Calculated properties

With r2SCAN+U, we obtain for Ba3Fe2WO9 (P63mc) a minimum W–O interatomic distance of 1.90 Å, a minimum Fe–O interatomic distance of 1.91 Å and a minimum Ba–O interatomic distance of 2.85 Å. Calculations on Na<sub>3</sub>Er<sub>2</sub>BiTe<sub>6</sub> (C2/m, No. 12) with r2SCAN+rVV10 yield a minimum Er–Te interatomic distance of 3.06 Å, a minimum Bi–Te interatomic distance of 3.12 Å and a minimum Na–Te interatomic distance of 3.18 Å. With r2SCAN+rVV10, we obtain for BaIn<sub>2</sub>ThTe<sub>4</sub> (P2/m, No. 10) a minimum Th–Te interatomic distance of 3.11 Å, a minimum In–Te interatomic distance of 3.29 Å and a minimum Ba–Te interatomic distance of 3.42 Å. With r²SCAN, we obtain for V<sub>3</sub>MoB<sub>4</sub> (Pmm2, No. 25) a shortest B–B bond length of 1.80 Å, a minimum V–B interatomic distance of 2.24 Å and a minimum Mo–B interatomic distance of 2.28 Å. Calculations on Ca<sub>2</sub>Ag<sub>3</sub>Zn (Cm, No. 8) with r²SCAN yield a minimum Ag–Zn interatomic distance of 2.63 Å and a minimum Ca–Ag interatomic distance of 3.16 Å. Calculations on NiZr2S4 (Fd-3m) with r²SCAN yield a minimum Ni–S interatomic distance of 2.21 Å and a minimum Zr–S interatomic distance of 2.58 Å. With r²SCAN, we obtain for SrGeWO<sub>6</sub> (P312, No. 149) a minimum Ge–O interatomic distance of 1.90 Å, a minimum W–O interatomic distance of 1.92 Å and a minimum Sr–O interatomic distance of 2.55 Å. With r²SCAN, we obtain for Y<sub>2</sub>Fe<sub>2</sub>In (Cmmm, No. 65) a shortest Fe–Fe bond length of 2.40 Å, a minimum Y–Fe interatomic distance of 2.93 Å and a minimum Fe–In interatomic distance of 2.94 Å. With r²SCAN, we obtain for HgZn2PuO6 (P1) a minimum Pu–O interatomic distance of 1.85 Å, a minimum Zn–O interatomic distance of 1.93 Å and a minimum Hg–O interatomic distance of 2.01 Å. Calculations on Rb3U2NpSe6 (C2/m) with r2SCAN+rVV10 yield a minimum Np–Se interatomic distance of 2.97 Å, a minimum U–Se interatomic distance of 2.97 Å and a minimum Rb–Se interatomic distance of 3.43 Å. With r2SCAN+U, we obtain for Cu<sub>2</sub>Co<sub>3</sub>O<sub>8</sub> (P-1, No. 2) a minimum Co–O interatomic distance of 1.82 Å and a minimum Cu–O interatomic distance of 1.92 Å. With r²SCAN, we obtain for Ca<sub>2</sub>(O<sub>2</sub>)F<sub>5</sub> (Cmmm, No. 65) a shortest O–O bond length of 1.15 Å and a minimum Ca–F interatomic distance of 2.16 Å. With r²SCAN, we obtain for Ba<sub>4</sub>Nb<sub>4</sub>O<sub>11</sub> (P4/mmm, No. 123) a minimum Nb–O interatomic distance of 2.03 Å and a minimum Ba–O interatomic distance of 2.89 Å. With r²SCAN, we obtain for CoSb2-type iridium dinitride a shortest N–N bond length of 1.43 Å and a minimum Ir–N interatomic distance of 2.03 Å. With r²SCAN, we obtain for Eu4Ir (I41/amd) a minimum Eu–Ir interatomic distance of 2.85 Å. With r²SCAN, we obtain for V2IrPt5 (Amm2) a shortest Pt–Pt bond length of 2.68 Å, a minimum V–Pt interatomic distance of 2.70 Å and a minimum V–Ir interatomic distance of 2.71 Å. With r²SCAN, we obtain for CaPtTeO6 (P312) a minimum Te–O interatomic distance of 1.94 Å, a minimum Pt–O interatomic distance of 2.01 Å and a minimum Ca–O interatomic distance of 2.37 Å. With r²SCAN, we obtain for Cr<sub>2</sub>RuRh (Cm, No. 8) a minimum Cr–Rh interatomic distance of 2.60 Å and a minimum Cr–Ru interatomic distance of 2.61 Å. Calculations on La<sub>3</sub>Ni<sub>3</sub>Ga<sub>2</sub> (Cmcm, No. 63) with r²SCAN yield a minimum Ni–Ga interatomic distance of 2.52 Å and a minimum La–Ni interatomic distance of 2.85 Å. With r²SCAN, we obtain for CaPd<sub>7</sub> (Fm-3m, No. 225) a minimum Ca–Pd interatomic distance of 2.82 Å and a shortest Pd–Pd bond length of 2.82 Å. Calculations on La<sub>2</sub>RuRh<sub>3</sub>Sb<sub>4</sub> (P-4m2, No. 115) with r²SCAN yield a minimum Rh–Sb interatomic distance of 2.60 Å, a minimum Ru–Sb interatomic distance of 2.65 Å and a minimum La–Sb interatomic distance of 3.44 Å. With r²SCAN, we obtain for Ag2TiF8 (P-3m1) a minimum Ti–F interatomic distance of 1.87 Å and a minimum Ag–F interatomic distance of 2.07 Å. With r²SCAN, we obtain for Fe<sub>4</sub>NiPd<sub>2</sub>Pt<sub>2</sub> (C2/m, No. 12) a minimum Ni–Pd interatomic distance of 2.58 Å, a minimum Fe–Pd interatomic distance of 2.60 Å and a minimum Fe–Pt interatomic distance of 2.62 Å. With r2SCAN+rVV10, we obtain for Na3Pm3HfS8 (R-3m) a minimum Hf–S interatomic distance of 2.58 Å, a minimum Pm–S interatomic distance of 2.79 Å and a minimum Na–S interatomic distance of 2.88 Å.